{"formula": "rutile cell of 16 TiO2 formula units with 1 Ti replaced with Er and 1 H inserted interstitially", "case": "lowest arrangement found, stress-free, space group P1, the ideal rutile cell's axes a ≤ b", "xc": "r²SCAN+rVV10", "remark": "not checked against measurements; the rutile cell can't hold a distortion that may lower it", "cell length a [Å]": 4.584, "lattice parameter b [Å]": 4.658, "unit cell parameter c [Å]": 2.987, "formula unit volume Vfu [Å^3]": 31.89, "greatest deviation of any interaxial angle from 90° [deg]": 0.9}
{"formula": "GaN in the flat-layer P6_3/mmc-type hexagonal structure (planarity imposed), with Ca on 16.7% and Ti on 16.7% of cation sites", "case": "clamped to the wurtzite phase's (0001) plane at 0% biaxial strain, one quasi-random Ga32Ca8Ti8N48 cell", "xc": "DFT (r2SCAN)", "remark": "not checked against measurements", "a-axis lattice parameter [Å]": 3.307, "c lattice parameter [Å]": 4.955}